Calculated properties

In3Al2P3As2 (R3m), -1.2% biaxial strain parallel to (0001) / PET-OMat-S+D3(BJ) (machine-learned potential) / energy relative to the unstrained cell: 3.191 meV/atom / mean in-plane stress, positive in tension: -1.757 GPa
Cu7Sn3 (C2/m), -1.5% uniaxial strain parallel to [001] / GGA-PBEsol (remark: doubtful: the k-mesh, or the interpolation on it, may be too coarse) / energy relative to the unstrained cell: 0.743 meV/atom / uniaxial stress, positive in tension: -1.351 GPa
Ag2CuAl5 (Cmmm), -1.5% biaxial strain parallel to (010) / PET-MAD-S 1.6 (machine-learned potential) / energy relative to the unstrained cell: 4.188 meV/atom / mean in-plane stress, positive in tension: -2.927 GPa
Co4Ag3 (R-3m), -1.5% uniaxial strain along [11-20] / PET-OMat-S (machine-learned potential) / energy relative to the unstrained cell: 1.593 meV/atom / uniaxial stress, positive in tension: -2.568 GPa
Pb6CdSnSe8 (P2/m), -1.5% uniaxial strain parallel to [100] / BEEF-vdW / energy relative to the unstrained cell: 1.076 meV/atom / uniaxial stress, positive in tension: -0.740 GPa
Al6N5As (R3), +1% biaxial strain parallel to (0001) / SevenNet-l3i5 (machine-learned potential) / energy relative to the unstrained cell: 2.487 meV/atom / mean in-plane stress, positive in tension: 3.197 GPa
Co2Cu5Al (R-3m), +1.5% strain along [0001], no Poisson relaxation / MACE-MPA-0 (machine-learned potential) / energy relative to the unstrained cell: 1.945 meV/atom / uniaxial stress, positive in tension: 3.364 GPa
Rb2CaSe2O8 (R-3m), -2.25% biaxial strain parallel to (0001) / r²SCAN / energy relative to the unstrained cell: 5.685 meV/atom / mean in-plane stress, positive in tension: -2.397 GPa
Y2AgCd (P4/mmm), +2.4% biaxial strain parallel to (001) / GGA-PBEsol (remark: doubtful) / energy relative to the unstrained cell: 6.596 meV/atom
36H-carborundum (P3m1), (0001) plane strained biaxially by +1%, remaining dimensions unchanged / GGA-PBEsol / energy relative to the unstrained cell: 3.839 meV/atom / mean in-plane stress, positive in tension: 5.824 GPa
GaAl3SbAs3 (P3m1), -1.2% biaxial strain parallel to (0001) / r²SCAN / energy relative to the unstrained cell: 3.607 meV/atom / mean in-plane stress, positive in tension: -1.972 GPa
Cu2HgGeSe2Te2 (Amm2), +3.6% strain along [100], no Poisson relaxation / PET-OMAD-S+D3(BJ) (machine-learned potential) / energy relative to the unstrained cell: 8.932 meV/atom / uniaxial stress, positive in tension: 3.193 GPa
LaAgIn5 (P4/mmm), (001) plane strained biaxially by -2.25%, remaining dimensions unchanged / GGA-PBEsol / energy relative to the unstrained cell: 10.71 meV/atom / mean in-plane stress, positive in tension: -3.248 GPa
AlSiSb (P3m1), +3% biaxial strain parallel to (11-20) / GGA-PBEsol / energy relative to the unstrained cell: 17.64 meV/atom / mean in-plane stress, positive in tension: 3.508 GPa
titanium aluminium carbide 312 MAX phase, shear strain of +4.5% between the [1-100] and [0001] directions / PET-OMat-S (machine-learned potential) / energy relative to the unstrained cell: 8.994 meV/atom / shear stress: 4.871 GPa
FeCo5Ga2 (I4/mmm), -1% uniaxial strain parallel to [100] / SevenNet-0 (machine-learned potential) / energy relative to the unstrained cell: 0.645 meV/atom / uniaxial stress, positive in tension: -1.759 GPa
ScBiS3 (R3c), +2% biaxial strain parallel to (0001) / r²SCAN / energy relative to the unstrained cell: 6.074 meV/atom / mean in-plane stress, positive in tension: 2.051 GPa
caesium lead bromide (Cmcm), +2% strain along [100], no Poisson relaxation / GGA-PBEsol / energy relative to the unstrained cell: 1.265 meV/atom / uniaxial stress, positive in tension: 0.558 GPa
VCu2Ge (I4/mmm), -2% uniaxial strain parallel to [110] / SevenNet-0 (machine-learned potential) / energy relative to the unstrained cell: 3.866 meV/atom / uniaxial stress, positive in tension: -5.111 GPa
Co2Ag3Al2 (C2/m), (001) plane strained biaxially by -2.4%, remaining dimensions unchanged / MACE-MPA-0 (machine-learned potential) / energy relative to the unstrained cell: 14.11 meV/atom / mean in-plane stress, positive in tension: -6.944 GPa
yttrium heptatantalate (P-6c2), +1% biaxial strain parallel to (0001) / GGA-PBEsol / energy relative to the unstrained cell: 3.325 meV/atom / mean in-plane stress, positive in tension: 4.239 GPa
Ba2TlPCl2 (P-6m2), (0001) plane strained biaxially by +4.5%, remaining dimensions unchanged / r²SCAN / energy relative to the unstrained cell: 26.40 meV/atom / mean in-plane stress, positive in tension: 2.605 GPa
CdHgZn2S4 (I-42m), +2% uniaxial strain parallel to [001] / Stillinger-Weber (force field) / energy relative to the unstrained cell: 1.756 meV/atom / uniaxial stress, positive in tension: 1.270 GPa
silicon monotelluride (C2), +0.5% uniaxial strain parallel to [100] / rVV10 / energy relative to the unstrained cell: 0.052 meV/atom / uniaxial stress, positive in tension: 0.102 GPa